First-principles data

At the PBEsol level, TiWRu₂ [Cmcm, No. 63] (remark: without LO-TO splitting) shows a maximum zone-center phonon frequency (no LO-TO splitting) of 289 cm⁻¹.

At the r2SCAN level, TlInZnSiTe₄ [I222, No. 23] (+1.5% uniaxial deformation along [100], cell otherwise fixed) (remark: without LO-TO splitting) shows a maximum zone-center phonon frequency (no LO-TO splitting) of 345 cm⁻¹.

According to GAM, Zr2Ir [I4/mcm] (remark: without LO-TO splitting) has a maximum zone-center phonon frequency (no LO-TO splitting) of 192 cm⁻¹.

At the PBEsol level, infinite-layer CaFeO₂ [P4/mmm, No. 123] (cell parameters taken from CaCuO₂) (remark: without LO-TO splitting) shows a maximum zone-center phonon frequency (no LO-TO splitting) of 571 cm⁻¹.